First-principles data

## orthorhombic MnFe4Si3 (No. 38)
DFT-r2SCAN results
electron occupation of the 3d subshell per manganese atom: 5.8
occupied Mn 3d band center relative to the Fermi level: -2.73 eV
electron occupation of the 3d subshell per iron atom: 6.9
occupied Fe 3d band center relative to the Fermi level: -2.58 eV
electron occupation of the 3p subshell per silicon atom: 3.1
occupied Si 3p band center relative to the Fermi level: -4.78 eV

## cubic TaMn4Zn (No. 216)
DFT-r2SCAN results
electron occupation of the 5d subshell per tantalum atom: 4.3
occupied Ta 5d band center relative to the Fermi level: -2.34 eV
electron occupation of the 3d subshell per manganese atom: 5.9
occupied Mn 3d band center relative to the Fermi level: -2.37 eV
electron occupation of the 3d subshell per zinc atom: 9.9
occupied Zn 3d band center relative to the Fermi level: -7.30 eV

## orthorhombic Mg3HgS4 (No. 31)
DFT-r2SCAN results
electron occupation of the 5d subshell per mercury atom: 10
Hg 5d-band center vs. VBM (occupied states): -5.56 eV
electron occupation of the 3p subshell per sulfur atom: 5.4
S 3p-band center vs. VBM (occupied states): -1.56 eV

## SrAu4Al2 (I4/mmm)
DFT-r2SCAN results
electron occupation of the 5d subshell per gold atom: 9.7
occupied Au 5d band center relative to the Fermi level: -5.07 eV
electron occupation of the 3p subshell per aluminum atom: 2.6
occupied Al 3p band center relative to the Fermi level: -4.07 eV

## Pd4Au3Pb (I4/mmm)
DFT-r2SCAN results
electron occupation of the 6p subshell per lead atom: 2.5
occupied Pb 6p band center relative to the Fermi level: -4.23 eV

## monoclinic BaPtAuBiSb (No. 11)
r2SCAN+rVV10 results
electron occupation of the 6s subshell per bismuth atom: 1.8
occupied Bi 6s band center relative to the Fermi level: -11.13 eV
electron occupation of the 6p subshell per bismuth atom: 3.4
occupied Bi 6p band center relative to the Fermi level: -3.38 eV
electron occupation of the 5s subshell per antimony atom: 1.8
occupied Sb 5s band center relative to the Fermi level: -9.65 eV

## triclinic C4H12Cu3N20 (No. 2)
r2SCAN+rVV10 results
electron occupation of the 3d subshell per copper atom: 9.3
Cu 3d-band center vs. VBM (occupied states): -2.37 eV
electron occupation of the 2p subshell per carbon atom: 3.0
C 2p-band center vs. VBM (occupied states): -5.57 eV
electron occupation of the 2p subshell per nitrogen atom: 3.3
N 2p-band center vs. VBM (occupied states): -5.37 eV

## orthorhombic Ta6Cr3Fe3C2 (No. 44)
DFT-r2SCAN results
electron occupation of the 5d subshell per tantalum atom: 3.9
occupied Ta 5d band center relative to the Fermi level: -2.79 eV
electron occupation of the 3d subshell per chromium atom: 5.2
occupied Cr 3d band center relative to the Fermi level: -1.93 eV
electron occupation of the 3d subshell per iron atom: 6.7
occupied Fe 3d band center relative to the Fermi level: -2.67 eV

## monoclinic BiInAl2Se6 (No. 15)
r2SCAN+rVV10 results
electron occupation of the 6s subshell per bismuth atom: 2.0
Bi 6s-band center vs. VBM (occupied states): -10.15 eV
electron occupation of the 6p subshell per bismuth atom: 2.3
electron occupation of the 5s subshell per indium atom: 1.0
In 5s-band center vs. VBM (occupied states): -6.14 eV
electron occupation of the 5p subshell per indium atom: 1.6

## hexagonal EuAg2Al3 (No. 191)
DFT-r2SCAN results
electron occupation of the 5d subshell per europium atom: 1.9
occupied Eu 5d band center relative to the Fermi level: -2.66 eV
electron occupation of the 4f subshell per europium atom: 6.8
occupied Eu 4f band center relative to the Fermi level: -0.35 eV
electron occupation of the 4d subshell per silver atom: 9.7
occupied Ag 4d band center relative to the Fermi level: -5.80 eV

## Yb3Fe5O12 garnet
r2SCAN+U results
electron occupation of the 2p subshell per oxygen atom: 5.1
O 2p-band center vs. VBM (occupied states): -2.94 eV

## orthorhombic La2Co9Al (No. 65)
DFT-r2SCAN results
electron occupation of the 5d subshell per lanthanum atom: 2.6
occupied La 5d band center relative to the Fermi level: -2.83 eV
electron occupation of the 4f subshell per lanthanum atom: 0.2
occupied La 4f band center relative to the Fermi level: -1.88 eV
electron occupation of the 3d subshell per cobalt atom: 7.7
occupied Co 3d band center relative to the Fermi level: -2.63 eV

## La2AuAl (P21/m)
DFT-r2SCAN results
electron occupation of the 5d subshell per lanthanum atom: 2.2
occupied La 5d band center relative to the Fermi level: -1.58 eV
electron occupation of the 4f subshell per lanthanum atom: 0.1
occupied La 4f band center relative to the Fermi level: -1.44 eV
electron occupation of the 5d subshell per gold atom: 9.5
occupied Au 5d band center relative to the Fermi level: -5.17 eV

## orthorhombic V (vanadium) (No. 70)
DFT-r2SCAN results
electron occupation of the 3d subshell per vanadium atom: 4.0
occupied V 3d band center relative to the Fermi level: -1.51 eV

## tetragonal Fe2NiAu (No. 123)
DFT-r2SCAN results
electron occupation of the 3d subshell per iron atom: 6.7
occupied Fe 3d band center relative to the Fermi level: -3.03 eV
electron occupation of the 3d subshell per nickel atom: 8.8
occupied Ni 3d band center relative to the Fermi level: -2.22 eV
electron occupation of the 5d subshell per gold atom: 9.6
occupied Au 5d band center relative to the Fermi level: -5.80 eV

## triclinic C19H14Cl3N2ORh (No. 2)
r2SCAN+rVV10 results
electron occupation of the 2p subshell per nitrogen atom: 3.5
N 2p-band center vs. VBM (occupied states): -4.51 eV
electron occupation of the 1s subshell per hydrogen atom: 0.7
H 1s-band center vs. VBM (occupied states): -5.99 eV
electron occupation of the 4d subshell per rhodium atom: 7.9
Rh 4d-band center vs. VBM (occupied states): -1.64 eV

## monoclinic Y4SnTe2Se (No. 10)
r2SCAN+rVV10 results
electron occupation of the 4d subshell per yttrium atom: 2.1
occupied Y 4d band center relative to the Fermi level: -3.20 eV
electron occupation of the 5s subshell per tin atom: 1.3
occupied Sn 5s band center relative to the Fermi level: -7.78 eV
electron occupation of the 5p subshell per tin atom: 3.2
occupied Sn 5p band center relative to the Fermi level: -2.06 eV

## monoclinic Tl5I2Cl3 (No. 12)
r2SCAN+rVV10 results
electron occupation of the 6s subshell per thallium atom: 1.9
Tl 6s-band center vs. VBM (occupied states): -3.91 eV
electron occupation of the 6p subshell per thallium atom: 0.8
electron occupation of the 5p subshell per iodine atom: 5.2
I 5p-band center vs. VBM (occupied states): -1.51 eV
electron occupation of the 3p subshell per chlorine atom: 5.4

## MnPd8Ga2 (C2/m)
DFT-r2SCAN results
electron occupation of the 3d subshell per manganese atom: 5.4
occupied Mn 3d band center relative to the Fermi level: -3.12 eV
electron occupation of the 4d subshell per palladium atom: 9.4
occupied Pd 4d band center relative to the Fermi level: -2.78 eV
electron occupation of the 4s subshell per gallium atom: 1.1
occupied Ga 4s band center relative to the Fermi level: -7.18 eV

## monoclinic Ni5PdSe12 (No. 12)
r2SCAN+rVV10 results
electron occupation of the 3d subshell per nickel atom: 8.6
occupied Ni 3d band center relative to the Fermi level: -2.94 eV
electron occupation of the 4d subshell per palladium atom: 8.7
occupied Pd 4d band center relative to the Fermi level: -4.25 eV
electron occupation of the 4p subshell per selenium atom: 4.3
occupied Se 4p band center relative to the Fermi level: -3.70 eV

## triclinic Lu2Te5O13 (No. 2)
r2SCAN+rVV10 results
electron occupation of the 5p subshell per tellurium atom: 1.9
Te 5p-band center vs. VBM (occupied states): -4.35 eV
electron occupation of the 2p subshell per oxygen atom: 5.0
O 2p-band center vs. VBM (occupied states): -2.80 eV

## orthorhombic LaAuAs2 (No. 62)
DFT-r2SCAN results
electron occupation of the 5d subshell per lanthanum atom: 2.1
electron occupation of the 4f subshell per lanthanum atom: 0.2
occupied La 4f band center relative to the Fermi level: -1.66 eV
electron occupation of the 5d subshell per gold atom: 9.7
occupied Au 5d band center relative to the Fermi level: -4.45 eV
electron occupation of the 4s subshell per arsenic atom: 1.6

## tetragonal Ta2VMn (No. 123)
DFT-r2SCAN results
electron occupation of the 5d subshell per tantalum atom: 4.1
occupied Ta 5d band center relative to the Fermi level: -2.30 eV
electron occupation of the 3d subshell per vanadium atom: 3.9
occupied V 3d band center relative to the Fermi level: -1.50 eV
electron occupation of the 3d subshell per manganese atom: 6.0
occupied Mn 3d band center relative to the Fermi level: -1.76 eV

## KSbSiS4 (P21/c)
r2SCAN+rVV10 results
electron occupation of the 3p subshell per sulfur atom: 4.7
S 3p-band center vs. VBM (occupied states): -2.28 eV